Calculated properties

r2SCAN run on Zn3O in C2, No. 5 finished: formation energy from the elements = -0.8 eV atom⁻¹
r2SCAN run on Mn4Ni in I4/m, No. 87 finished: formation energy from the elements = -0.1 eV atom⁻¹
r²SCAN+rVV10 run on Y2MgTe4 in P-1, no spin finished: formation energy from the elements = -1.5 eV atom⁻¹
r²SCAN+rVV10 run on Cu2MoTe5 in P-1, No. 2 finished: formation energy from the elements = -0.1 eV atom⁻¹
r2SCAN run on GaAl2BN4 in P21, No. 4 finished: formation energy from the elements = -1.3 eV atom⁻¹
r²SCAN+rVV10 run on CPN3 in R-3c, No. 167 finished: formation energy from the elements = 0.1 eV atom⁻¹
r2SCAN run on LaFeGe in P-6m2, No. 187 finished: formation energy from the elements = -0.4 eV atom⁻¹
r2SCAN run on Ti3CoB in Pm-3m, No. 221 finished: formation energy from the elements = 0.0 eV atom⁻¹
r²SCAN+rVV10 run on ScSiBi4 in C2/m, No. 12 finished: formation energy from the elements = -0.2 eV atom⁻¹
r2SCAN run on Mg2MnRuN4 in C2221, No. 20 finished: formation energy from the elements = -0.6 eV atom⁻¹
r²SCAN+rVV10 run on B5AsN4 in P1, No. 1 finished: formation energy from the elements = -0.9 eV atom⁻¹
r²SCAN+rVV10 run on BiNbSb2Te6 in P1, No. 1, spin polarisation off finished: formation energy from the elements = -0.2 eV atom⁻¹
r²SCAN+U run on VAsO3 in Pnma, No. 62 finished: formation energy from the elements = -1.8 eV atom⁻¹
r²SCAN+rVV10 run on CoGa2VTe6 in P2/m, No. 10 finished: formation energy from the elements = -0.3 eV atom⁻¹
r2SCAN run on NbWMn6 in Cmme finished: formation energy from the elements = 0.0 eV atom⁻¹
r²SCAN+rVV10 run on SiSb4 in P-3m1 finished: formation energy from the elements = 0.1 eV atom⁻¹
vdW-DF3-opt2 run on Ge2Sb2Te2Se3 in C2/m finished: formation energy from the elements = -0.2 eV atom⁻¹
r²SCAN+rVV10 run on K3Mn5Al2TiO16 in P1, No. 1 finished: formation energy from the elements = -2.5 eV atom⁻¹
r2SCAN run on CuMgOF2 in P1 finished: formation energy from the elements = -2.6 eV atom⁻¹
r²SCAN+U run on Ni2PdF6 in P42/mnm, No. 136 finished: formation energy from the elements = -2.0 eV atom⁻¹
optB86b-vdW run on Ge2Si2Te3 in R-3m, No. 166 finished: formation energy from the elements = 0.0 eV atom⁻¹
r2SCAN run on Zr4C3 in I41/acd, No. 142 finished: formation energy from the elements = -0.9 eV atom⁻¹
r²SCAN+U run on Cr2Si5O12 in C2/m, No. 12 finished: formation energy from the elements = -2.8 eV atom⁻¹
r2SCAN run on InThMo2N5 in P4/nmm, No. 129 finished: formation energy from the elements = -0.6 eV atom⁻¹